With PBEsol+DMFT, we obtain for Hf$_3$Zr$_3$PtPd (R3, No. 146) (1/1 superlattice) a largest lasting moment of a d shell in the paramagnet of 0.020 μB, a largest instantaneous moment of a d shell of 0.847 μB and a mass enhancement of the quasiparticles of 1.002. Calculations on Ru$_3$P$_2$ (P$\bar{3}$m1, No. 164) with PET-OMAD-S (machine-learned potential) yield an energy of formation of -0.53 eV per atom.